Computed values

surface-bound CH2CHN(CH2)CH2 on aluminum-terminated Ni2Al3(10-11) by rev-vdW-DF2 → shortest C–Al bond length between adsorbate and surface 2.07 angstrom, d(C–C) in the adsorbate 1.44 angstrom, longest C–N bond in the adsorbed species 1.46 angstrom
Ru(EtCp)2 adsorbed on Al-terminated RuAl(100) precovered with 13.6 H per nm², cell cross-section 1.61 nm^2 by rev-vdW-DF2 → shortest C–Al bond length between adsorbate and surface 2.45 angstrom, longest C-C bond length in the adsorbate 1.53 angstrom, longest Ru–C bond in the adsorbed species 2.21 angstrom